According to harmonic transition-state theory on optB88-vdW//rev-vdW-DF2, splitting of chemisorbed WO₂I₂ into adsorbed WO₂I and an iodine adatom on Si-terminated WSi₂(112) with the tetragonal structure (remark: the same calculation in rev-vdW-DF2 missed its lab check on barriers; the surface itself rearranges; the saddle is mainly another motion than the bond's breaking) has a decadic logarithm of the forward rate coefficient in s⁻¹ at 200 °C of 9.7, a decadic logarithm of the forward rate coefficient in s⁻¹ at 300 °C of 10.1 and a decadic logarithm of the forward rate coefficient in s⁻¹ at 400 °C of 10.5.
At the r²SCAN+rVV10 level, a surface N atom (bonded to H and 3 Al; level with the adsorbate-free surface's top heavy atom) beside reacted H2S (split into SH (on Al) and H (on N)) on bare AlN(10-10) (coverage 1.08 per nm²) (remark: other products may be lower) shows an interatomic distance between bonded N and H atoms of 1.02 Å, a shortest N-Al bond distance of 1.89 Å and a maximum N–Al bond length of 1.92 Å.
At the r²SCAN+rVV10 level, Ti(0001) with adsorbed TiCl₄ and no other surface species or termination layer (associative (non-dissociative) adsorption at 0.84 nm⁻²) (remark: partly dissociated, with a bond stretched by over 18%; may include a change of the slab's magnetic state; the slab's magnetism is unchecked; the slab's magnetism is probably much exaggerated; at best metastable, as a reacted form is lower in r2SCAN+rVV10) shows a surface deformation energy of 0.56 eV, an adsorbate deformation energy of 5.07 eV, an interaction energy between the distorted adsorbate and distorted surface of -10.80 eV, an E_c^nl contribution to E_ads of -0.66 eV, a change in zero-point energy upon adsorption of 0.00 eV and a top harmonic vibrational wavenumber of the adsorbate of 283 cm^-1.
According to r²SCAN-D4//ωB97X-D3(BJ), ion-pair production in the gas phase (e + AsHF → AsH⁺ + F⁻ + e) (remark: not checked against measurements) has a thermochemical threshold E_th(0 K) of 10.74 eV.